[HSE06] m-hafnium(IV) oxide, O vacancy paired with interstitial H, charge -2, spin 1/2, on the O site with 4 Hf at a mean 2.20 Å, about C1 symmetry, nucleus: Hf with 6 O at 2.09 to 2.27 Å, with the most spin (remark: hardly checked against measurements for such a metal; the orbital term is left out, and may be large; the isotropic part lacks core polarization): isotropic ¹⁷⁷Hf hyperfine coupling a = -19.3 MHz, axial ¹⁷⁷Hf hyperfine coupling b (A∥ = a + 2b) = -5.61 MHz
[PBEsol on HSE06 geometries] ordered Hf0.5Zr0.5O2 [Pc, monoclinic], Zr vacancy, polar orthorhombic phase, Hf and Zr in alternate (001) planes, charge -1, spin 1/2, about C1 symmetry, nucleus: Hf with 7 O at 2.06 to 2.38 Å, 3.23 Å from the atom with the most spin (remark: the state is in doubt; the isotropic part lacks core polarization): isotropic ¹⁷⁷Hf hyperfine coupling a = -6.00 MHz, axial ¹⁷⁷Hf hyperfine coupling b (A∥ = a + 2b) = -0.09 MHz
[PBEsol on HSE06 geometries] hafnon (hafnium(IV) silicate), Si vacancy, charge -1, spin 1/2, about C1 symmetry, nucleus: Hf with 8 O at 1.97 to 2.40 Å, 3.2 Å from the atom with the most spin (remark: the isotropic part lacks core polarization): isotropic ¹⁷⁷Hf hyperfine coupling a = -5.51 MHz, axial ¹⁷⁷Hf hyperfine coupling b (A∥ = a + 2b) = -0.21 MHz